Simulation summary

r2SCAN on r2SCAN+rVV10 geometries run on amorphous LaAlO3, reaction Al-O + H2O → Al-OH + H-O of one molecule with one Al-O bond, at one 1.78 Å bond picked as typical, with the attacked Al bonded to 4 O, and the leaving O to 2 Al and 1 La at angles of 114° and 122° to the bond (remark: the same calculation in r2SCAN+rVV10 missed its lab check on reaction energies; a learned potential made the glass; other bonds change too; the search is unsure in glasses with a metal) finished: E(product) − E(empty glass) − E(free molecule) = 0.19 eV
HSE06 at r2SCAN's lattice run on α-Al2O3 (R-3c), Hf on Al's site next to Si on Al's site, charge 0, C3 symmetry, atom: the defect's Si, with 3 O as neighbours finished: ω_E (stiffest axis, all other atoms clamped) = 545 cm^-1
RPBE//rev-vdW-DF2 run on dissociation of adsorbed SiH2I2 into adsorbed SiH2I and I on Cl-covered, Si-terminated tetragonal MoSi2(112) (8.1 Cl nm⁻²), 1.24 nm² cell (remark: the surface itself rearranges; the layer has a lower arrangement that the search missed; the layer rearranges into a higher form than its reference, and a lower one may exist; may include a further rebuilding of the surface; the barrier may be too low, as DFT didn't follow the whole path; the reactant is unbound in this method, so this means little) finished: activation energy from the adsorbed reactant = 2.80 eV
r2SCAN+rVV10 run on bare W(110), gain peak (mostly the umbrella of CH3 bonded to Si) in the infrared difference spectrum (after less before, reacting groups only, field normal to the surface, 20 cm-1 line width) of the step SiMe3(NMe2) → SiMe3* + NMe2*, 1.1 nm² cell (remark: such values missed their lab check in r2SCAN+rVV10; the product may have lower forms) finished: harmonic vibrational wavenumber ν̃ = 1229 cm^-1
LAK on r2SCAN geometries run on In-Ga-Zn oxide (amorphous, 2:1:2 metal atomic ratio), O atom (bonded to 2 Ga and 2 Zn; 3.90 Å from the defect) at an O vacancy (charge 0; the missing O was bonded to 2 In and 1 Zn; nearest metals In at 1.9 Å, Zn at 2.3 Å, Zn at 2.6 Å, In at 2.7 Å and Zn at 3.2 Å) (remark: such values missed their lab check; a learned potential made the glass; it may ionize in a larger cell) finished: ¹⁷O quadrupole coupling constant (C_Q) = 1.87 MHz
BEEF-vdW on rev-vdW-DF2 geometries run on uncovered β-Ga2O3 (010) surface, ordered monolayer of the sulfonic acid C6H6O3S (R-SO3H → RSO3* + H*, R = phenyl, H* on a surface anion), 4.37 molecules per nm², 3 per cell (remark: not checked against measurements; the uncoated surface has a lower, rebuilt form) finished: reaction energy per molecule relative to the uncoated surface and gas-phase molecules (negative = favorable) = -2.15 eV
rev-vdW-DF2 run on reaction Sc(N(CH3)2)3* → Sc(N(CH3)2)2* + N(CH3)2* on Al/Sc-terminated Al3Sc(111) precovered with 10.3 Sc per nm², 2.03 nm² cell finished: length of the breaking Sc-N bond in the transition state = 4.16 Å, abs(ν_imag) at the TS, rigid slab = 24 cm^-1, q_Bader(ads) at the TS = -1.49 e, ZPE correction to the forward barrier = -0.05 eV
PBEsol ΔSCF on r2SCAN+rVV10 geometries run on amorphous SiO2 with 4.1 OH groups/nm², C atom (in C11H24N3Zr; bonded to 3 H and N; C-N 1.44 Å; one of 2 alike) of reacted ZrCp(NMe2)3 (turned into C11H24N3Zr (with H from the slab, on O)), coverage 0.69 per nm² (remark: not checked against measurements; one small patch, and a learned potential made the glass; the surface is metastable, as it has a lower form; other products may be lower) finished: XPS chemical shift of C 1s relative to carbon bonded to 3 H and N in gaseous cyclopentadienyl tris(dimethylamino)zirconium = -0.43 eV
r2SCAN+rVV10 on rev-vdW-DF2 geometries run on pristine TiN(100), ordered monolayer of the sulfonic acid C4H10O3S (R-SO3H → RSO3* + ½ H2, R = butyl), 3.74 molecules per nm², 1 per cell (remark: not checked against measurements) finished: reaction energy per molecule relative to the uncoated surface and gas-phase molecules (negative = favorable) = -3.19 eV, bare-surface work function Φ_0 = 2.79 eV
ωB97M-V/C-PCM//B3LYP-D4 run on the aqueous cleavage of the Si-O bond of Si(CH3)(OH)2-OSiH3 (a cluster model of a low-k organosilicate) by HF, no further explicit waters, etchant at 1 mol/L, associative path (remark: this method missed its lab check) finished: free energy of the pre-reaction complex with respect to the isolated reactants at 25 °C = 3.2 kJ mol⁻¹, G(TS1) − G(separated reactants) for Si–F bond formation with H transfer at 25 °C = 102.0 kJ mol⁻¹, relative Gibbs energy of the intermediate adduct (25 °C, separated reactants taken as zero) = 60.4 kJ mol⁻¹, free energy of the second transition state (Si–O bond breaking and hydrogen transfer) with respect to the isolated reactants at 25 °C = 97.7 kJ mol⁻¹, Gibbs free energy of the product complex relative to the separated reactants at 25 °C = -7.4 kJ mol⁻¹
hybrid DFT (HSE06) run on Si vacancy near the interface of a SiO2 layer on 4H-SiC(1-100), 2.8 Å into the 4H-SiC from interface 1, at a site bonded to 4 C (remark: one site in one model; the defect moves or rebonds away from this site; this method missed its lab check) finished: isotropic C-13 hyperfine parameter of the atom with the largest spin population, charge 0 = 62.2 MHz
PBEsol on HSE06 geometries run on baddeleyite-type HfO2, Se(O), charge -1, spin 1/2, on the O site with 3 Hf at a mean 2.08 Å, about C1 symmetry, nucleus: Se with 4 Hf at 2.45 to 2.96 Å and 3 O at 2.66 to 2.78 Å, part of the defect, 2.47 Å from the atom with the most spin finished: atomic spin population (Voronoi partitioning) = 0.012 electrons